r2SCAN on r2SCAN+rVV10 geometries predicts that intact adsorbed SiMe3(NHSiMe3) on bare hexagonal La2O3(0001) (coverage 0.83 per nm²) has a shift of the vacuum level by the adsorbate (relative to the adsorbate-free surface) of -0.33 eV.

r2SCAN on r2SCAN+rVV10 geometries predicts that intact adsorbed SiH2Cl2 on clean β-Si₃N₄(101̄0) surface (adsorbate coverage of 0.76 per nm²) (remark: at best metastable, as a reacted form is lower) has a shift of the vacuum level by the adsorbate (relative to the adsorbate-free surface) of -0.58 eV.

r2SCAN on r2SCAN+rVV10 geometries gives reacted ZrCl4 (split into Cl3Zr (on Al and O) and Cl (on Al)) on bare amorphous Al2O3 (coverage 0.90 per nm²) (remark: one small patch, and a learned potential made the glass; other products may be lower) a shift of the vacuum level by the adsorbate (relative to the adsorbate-free surface) of -0.03 eV.

r2SCAN on r2SCAN+rVV10 geometries predicts that intact adsorbed imidazole on silylated SiO₂ (α-cristobalite, (101) face) with 2.4 –OSi(CH₃)₃ and 2.4 residual OH per nm² (adsorbate coverage of 0.61 per nm²) (remark: one of several forms of this termination) has a shift of the vacuum level by the adsorbate (relative to the adsorbate-free surface) of -0.30 eV.

r2SCAN on r2SCAN+rVV10 geometries predicts that intact adsorbed TiBr4 on dimerized Si(100) (2×1) fully covered by OH/H pairs, one per dimer, with the OH groups in line along one side of the row (adsorbate coverage of 0.85 per nm²) (remark: the surface is metastable, as it has a lower form) has a shift of the vacuum level by the adsorbate (relative to the adsorbate-free surface) of 0.74 eV.

r2SCAN on r2SCAN+rVV10 geometries predicts that the adsorbed product of the step NH2* + H2O2 → OOH* + NH3 on amorphous Si₂N₂O terminated with 1.7 NH₂, 3.4 OH and 3.4 NH per nm² (adsorbate coverage of 0.85 per nm²) (remark: one small patch, and a learned potential made the glass; the surface is metastable, as it has a lower form; the product may have lower forms) has a shift of the vacuum level by the adsorbate (relative to the adsorbate-free surface) of 0.42 eV.

r2SCAN on r2SCAN+rVV10 geometries predicts that reacted HCl (split into Cl (on Zn) and H (on O)) on hydroxylated wurtzite ZnO(0001), with 5.6 bridging OH per nm² (coverage 0.92 per nm²) (remark: the slab has an unscreened polarization field; other products may be lower) has a shift of the vacuum level by the adsorbate (relative to the adsorbate-free surface) of 0.77 eV.

r2SCAN on r2SCAN+rVV10 geometries predicts that intact adsorbed hexafluorobutadiene on fluorinated m-HfO₂(1̄11) at a coverage of 18.3 F atoms nm⁻² (adsorbate coverage of 0.76 per nm²) (remark: the surface is metastable, as it has a lower form) has a shift of the vacuum level by the adsorbate (relative to the adsorbate-free surface) of -0.33 eV.

r2SCAN on r2SCAN+rVV10 geometries gives the adsorbed product of the step O-H* + (O)2Zr(C5H5)(NMe2)* → (O)3Zr(C5H5)* + HNMe2 (earlier: ZrCp(NMe2)3 binds at O-H and loses NMe2 as HNMe2, then the grafted group loses NMe2 as HNMe2 to another O-H) on hydroxylated monoclinic ZrO₂(1̄11) surface (4.5 bridging OH/nm²) (adsorbate coverage of 0.75 per nm²) (remark: the product may have lower forms) a shift of the vacuum level by the adsorbate (relative to the adsorbate-free surface) of 0.00 eV.

r2SCAN on r2SCAN+rVV10 geometries gives the adsorbed product of the step AlMe3 → AlMe2* + Me* on clean (110)-oriented InP surface (adsorbate coverage of 0.68 per nm²) (remark: the product may have lower forms) a shift of the vacuum level by the adsorbate (relative to the adsorbate-free surface) of -0.13 eV.

r2SCAN on r2SCAN+rVV10 geometries gives intact adsorbed acetylacetone (enol) on clean (101̄0)-oriented GaN surface (adsorbate coverage of 1.01 per nm²) (remark: at best metastable, as a reacted form is lower) a shift of the vacuum level by the adsorbate (relative to the adsorbate-free surface) of -0.38 eV.

r2SCAN on r2SCAN+rVV10 geometries predicts that intact adsorbed H2O on clean (110)-oriented In₀.₅Ga₀.₅As surface (adsorbate coverage of 0.69 per nm²) (remark: the alloy is an ordered stand-in) has a shift of the vacuum level by the adsorbate (relative to the adsorbate-free surface) of -0.10 eV.

r2SCAN on r2SCAN+rVV10 geometries gives intact adsorbed AlCl3 on OH/H-terminated AlN(101̄0) (one OH on each top-layer Al, one H on each top-layer N) (adsorbate coverage of 1.08 per nm²) (remark: the surface is metastable, as it has a lower form; a bond of the surface opens) a shift of the vacuum level by the adsorbate (relative to the adsorbate-free surface) of 1.31 eV.

r2SCAN on r2SCAN+rVV10 geometries predicts that intact adsorbed EtSH on pristine bixbyite-type In₂O₃(111) (adsorbate coverage of 0.56 per nm²) (remark: at best metastable, as a reacted form is lower) has a shift of the vacuum level by the adsorbate (relative to the adsorbate-free surface) of -0.34 eV.